First-principles data

WMoC in R3m was studied in PET-OMat-S (machine-learned potential), where its c44 equals 85.77 GPa, its VRH Poisson's ratio equals 0.329, its longitudinal sound velocity vl (polycrystalline) equals 5.742 km/s, its isotropic aggregate VS equals 2.896 km/s and its ΘD (elastic) equals 416.7 K.
Within DFT (PBE), ordered W0.5Mo0.5Al5 in P312 is found to have a c33 of 275.3 GPa, a c44 of 106.3 GPa and a VRH Poisson's ratio of 0.185.
Within DFT (PBE), Ta2VC3 in P-3m1 is found to have a density of states within about 0.4 eV of the Fermi energy of 0.424 states/eV per atom.
Within DFT (r2SCAN), the (10-10) face of Ta2ZrN3 in P-62m (9.2 Å film) is found to have a calculated band-gap energy of 0.00 eV.
Within hybrid DFT (HSE06), In6Te3Se2S in Cm is found to have a calculated band-gap energy of 0.70 eV.
The (001) face of FeSi-type manganese monosilicide (4.5 Å film) was studied in DFT (PBE), where its specific surface energy equals 2.02 J/m².
Within DFT (r2SCAN), the (0001) face of h-magnesium oxide (10.6 Å film) is found to have a calculated band-gap energy of 3.93 eV. Experiment gives bulk MgO (rock-salt, Fm-3m) a band gap of 8.0 eV (approximate value).
Within DFT (PBE), Si4GeC3 in P-43m is found to have a cell parameter a of 4.699 Å.
The (010) surface of Fe3Co in Cmmm (5.9 Å film) was studied in DFT-LDA, where its magnetic moment per atom equals 2.35 Bohr magnetons per atom.
The (110) surface of LiAg2Ge in Fm-3m (11.4 Å film) was studied in DFT (PBEsol), where its density of states within about 0.2 eV of the Fermi energy equals 0.216 states/eV per atom.
Within DFT (PBE), the (010) face of ordered Cd0.25Mg0.75O in Cm (8.4 Å film) is found to have an E_vac − E_VBM of 5.59 eV.
A sheet of 1T-HfSe2 in P-3m1 (2 layers) was studied in PBE+D3(BJ), where its E_vac − E_VBM equals 5.44 eV.